compound	space group	system	method	remark	formation energy [eV]
In5NiMg	#123	neutral Mg vacancy (VMg), pure-element reservoirs, 28-atom supercell	PET-OMat-S (machine-learned potential)	-	0.14
NaCsSe	#129	neutral interstitial H (H(i)), pure-element reservoirs, 24-atom supercell	LAK	doubtful: it includes the strain energy of another functional's geometry	1.71
Pd14MnHf	#123	neutral Mn-on-Pd antisite (MnPd) (site 2 of 5), pure-element reservoirs, 32-atom supercell	DFT-r2SCAN	doubtful: it includes the strain energy of another functional's geometry	-1.21
GaRu5Zr4	#123	neutral Ga vacancy (VGa), pure-element reservoirs, 40-atom supercell	MACE-MPA-0 (machine-learned potential)	-	3.00
CdAs2	P41212	neutral H interstitial, 24-atom cell, As-rich	DFT-r2SCAN	doubtful	1.36
YMg4Sr3	#123	neutral Sr self-interstitial (Sr(i)), pure-element reservoirs, 32-atom supercell	PET-OMat-S (machine-learned potential)	-	2.32
MgZn5S3Te3	P3m1	neutral Zn vacancy (site 1 of 5), 36-atom cell, from the pure elements	r2SCAN+D3(BJ)-ATM	-	2.63
MgCd4S3Se2	P1	neutral Se-on-S antisite (next to 1 Cd and 3 Mg), 30-atom cell, from the pure elements	DFT-r2SCAN	-	0.24